First-principles data

compound  case  functional  remark  angle of emergence of the backscattered Ar from the normal [degrees]  change in flight direction of the Ar projectile on reflection [degrees]
amorphous Si₃N₄ with NH₂ and NH (rearranged configuration)  one impact of a neutral 25 eV Ar atom, incident along the normal, on a line that passes 1.12 Å from N 4.2 Å below the top and 0.41 Å from Si 5.2 Å below the top, slab at 0 K  r2SCAN molecular dynamics  not checked against measurements; one trajectory, not a mean; a learned potential made the glass  15  165
(0001) surface of graphite  one impact of a neutral 5 eV Ar atom, incident at 45° from the normal, on a line that passes 1.26 Å from C at the top and 0.43 Å from C at the top, slab at 0 K  r2SCAN molecular dynamics  not checked against measurements; one trajectory, not a mean  59  76
pristine MgO(100)  one impact of a neutral 35 eV Ar atom, incident along the normal, on a line that passes 1.09 Å from O at the top and 1.11 Å from Mg at the top, slab at 0 K  r2SCAN molecular dynamics  not checked against measurements; one trajectory, not a mean  11  169
amorphous SiO2 with 1.4 free OH per nm²  one impact of a neutral 25 eV Ar atom, incident along the normal, on a line that passes 0.34 Å from O 0.6 Å below the top and 1.46 Å from Si 1.2 Å below the top, slab at 0 K  r2SCAN molecular dynamics  not checked against measurements; one trajectory, not a mean; a learned potential made the glass  32  148